TiGe₃Te₈ in P2, No. 3 by optB86b-vdW => electronic DOS in a window of about ±0.4 eV centered on the Fermi energy 0.495 states/eV per atom
LaCoNiAs2 in F222 by optB88-vdW => electronic DOS in a window of about ±0.4 eV centered on the Fermi energy 0.845 states/eV per atom, spin polarisation near the Fermi level -21.94 %, maximum site-projected spin moment 0.468 Bohr magnetons
PbRh₄Y₄Si₃ in I4mm, No. 107 by r2SCAN+SOC => electronic DOS in a window of about ±0.4 eV centered on the Fermi energy 0.652 states/eV per atom, alloy formation enthalpy from the P4/nmm parent compounds YRhSi and YRhPb 45.00 meV/atom
Sr2Mn2SnGe in Imma by r2SCAN meta-GGA (remark: not the ground state) => electronic DOS in a window of about ±0.4 eV centered on the Fermi energy 0.503 states/eV per atom, spin polarisation near the Fermi level -45.85 %, maximum site-projected spin moment 4.350 Bohr magnetons
BaSr3Al8 in P3m1, on the lattice of BaCa3Al8 by HISS+SOC => electronic DOS in a window of about ±0.4 eV centered on the Fermi energy 0.379 states/eV per atom
Ga₃N₂As in Imm2, No. 44 by vdW-DF2 => electronic DOS in a window of about ±0.4 eV centered on the Fermi energy 0.047 states/eV per atom
Pt₄HfSe₉Te in P3m1, No. 156 by rVV10 => electronic DOS in a window of about ±0.4 eV centered on the Fermi energy 0.297 states/eV per atom, Hill-averaged shear modulus GH 27.41 GPa, Young's modulus (Voigt–Reuss–Hill average) 68.80 GPa, elastic tensor component C11 137.3 GPa, elastic tensor component C12 42.42 GPa, elastic tensor component C13 27.10 GPa
Al₃BaSi in I4mm, No. 107 by r2SCAN meta-GGA => electronic DOS in a window of about ±0.4 eV centered on the Fermi energy 0.344 states/eV per atom, Γ-point frequency of the computational cell's topmost phonon branch 326.4 1/cm
Al₃AgNi₂ in P2/m, No. 10 by DFT-LDA => electronic DOS in a window of about ±0.4 eV centered on the Fermi energy 0.318 states/eV per atom
AlNiFeTa in I4̄m2, No. 119 by MS-PBEl => electronic DOS in a window of about ±0.4 eV centered on the Fermi energy 0.333 states/eV per atom, spin polarisation near the Fermi level 39.68 %, maximum site-projected spin moment 1.317 Bohr magnetons
4Hb-TaS₂, biaxial ε∥ = -0.5%, (0001) plane by MVS => electronic DOS in a window of about ±0.4 eV centered on the Fermi energy 0.494 states/eV per atom
Al₃Ta₅ZrC₃ in Cm, No. 8 by HSE03 => electronic DOS in a window of about ±0.4 eV centered on the Fermi energy 0.247 states/eV per atom, alloy formation enthalpy from the R3m parent compounds Zr₂AlC and Ta₂AlC -13.72 meV/atom